First-principles data

We ran r²SCAN+rVV10 on the (0 2 1) facet of Ge₂Se₃ (space group P2₁/c, No. 14) and found that its surface energy γ is 0.34 J/m2.